First-principles data

formula & space group & system & theory & remark & result \\
\hline
ScMnPd$_6$ & P4/mmm, no. 123 & - & HSE06 hybrid DFT & doubtful: it includes the strain energy of another functional's geometry & formation energy -0.76 eV per atom \\
Nb$_3$Cu & P4/nmm, no. 129 & - & PET-OMat-S (machine-learned potential) & - & volume 16.9 Å³ per atom \\
Ge4Sb2Se7 & R-3m & - & r²SCAN+rVV10 & - & volume 24.0 Å³ per atom \\
Sc$_3$Ru$_2$Pt & P4/mmm, no. 123 & - & OFR2 & - & calculated band gap 0.00 eV \\
Ga3Al3N4Sb2 & P3m1 & - & DFT (PBEsol) & doubtful & reflectance at 589 nm 64.50 %; refractive index at 589 nm 1.209; extinction coefficient at 589 nm 2.957; extinction coefficient at 193 nm 1.600 \\
VPtSe2Te2 & P-3m1 & - & rVV10 & - & density of states within about 0.2 eV of the Fermi level 0.560 states/eV per atom; spin polarisation near the Fermi level 74.07 %; shear modulus (Hill average) 18.76 GPa; Young's modulus (Hill average) 49.58 GPa; elastic constant C11 96.54 GPa; elastic constant C12 54.71 GPa \\
Pt$_3$Mn$_4$ & R3, no. 146 & - & DFT (PBEsol) & not the ground state & formation energy -0.03 eV per atom \\
Pt$_4$Ni$_3$ & R3, no. 146 & FM spin arrangement & DFT (PBEsol) & - & density of states within about 0.4 eV of the Fermi level 1.503 states/eV per atom; spin polarisation near the Fermi level -35.21 %; largest spin moment on one atom 0.700 μB \\
Mn$_2$Ir$_2$Co$_2$GaSi & P-4m2, no. 115 & - & DFT-LDA & - & formation energy -0.30 eV per atom \\
LaCuSbS & R-3m, no. 166 & - & r2SCAN meta-GGA & - & density 5.830 g/cm³; mean distance to the nearest neighbour 2.701 Å; lattice constant a 4.537 Å; lattice constant c 34.15 Å; mean distance from the Cu site to its 4 nearest neighbours 2.634 Å \\
LuNi$_6$Se$_8$ & Fm-3m, no. 225 & with the lattice vectors of LuCu$_6$Se$_8$ & HSE06 hybrid DFT & - & calculated band gap 0.00 eV \\
HfPdAgAl & P-43m, no. 215 & - & r2SCAN meta-GGA & - & volume 17.0 Å³ per atom \\
C$_{26}$H$_{18}$N$_4$Ni & Cmc2$_1$, no. 36 & external pressure of 3 GPa & HSE06 hybrid DFT & - & calculated band gap 1.97 eV \\
PtAu$_2$Cu$_4$ & Cmmm, no. 65 & - & MACE-MPA-0 (machine-learned potential) & - & volume 14.8 Å³ per atom \\
Cs$_2$CuNiCl$_6$ & P-3m1, no. 164 & with the lattice vectors of Rb$_2$CuNiCl$_6$ & HSE12s & - & largest spin moment on one atom 1.723 μB \\
KLiMnCl6 & P312 & - & HSE06 hybrid DFT & - & formation energy -1.41 eV per atom \\